Computed values

sulfur incorporated in the film on the silicon site surrounded by 6 titanium and 1 silicon atoms (site 13) in sample 8 of silicon contacted with amorphous Ti0.50Si0.50 was studied in DFT-r2SCAN, where its volume added by the dopant equals 0.542 Å³, its energy left once the dopant is taken out equals 0.00071 eV and its volume change left once the dopant is taken out, in size equals 0.081 Å³. a Σ9(221) grain boundary in Cu with S for its tight atom was studied in LDA (VASP, on a learned potential's structure, mesh ang: 32), where its segregation energy per defect equals -0.56 eV. B substituting for Si in plane 2 (site 2, 4 Si neighbors) at the a-Ti0.50Si0.50/Si interface, sample 10 was studied in r²SCAN (our DFT code, unrelaxed), where its segregation energy from the bulk equals -0.43 eV and its shift of the electron barrier equals 0.410 eV. the Ga-doped a-Ti0.50(Si,Ge)0.50/Si0.5Ge0.5 contact (sample 13, dopant on Ge site 3 in plane 5, with 1 Ge and 3 Si neighbors) was studied in a tunnelling model on HSE06 + SOC, where its log10 of the contact resistivity in Ω cm² equals -9.34.